DFT results

Q: What does HSE06 hybrid DFT give for the (010) La$_3$ScO$_6$ surface (Amm2) (9.3 Å thin film)?
A: The calculated bandgap is 3.82 eV.

Task: estimate the DFT (PBEsol) result for Mg$_3$ZrIr$_4$ (P4/mmm).
Answer: N(E) within ~0.4 eV of E$_F$ 0.416 states/eV per atom